InBPAs (space group P3m1, trigonal) | LDA (remark: without LO-TO splitting) | highest zone-center phonon: 702 cm⁻¹
cadmium scandium oxide (CdSc$_2$O$_4$) (space group P-42m, tetragonal) | LDA (remark: without LO-TO splitting) | highest zone-center phonon: 662 cm⁻¹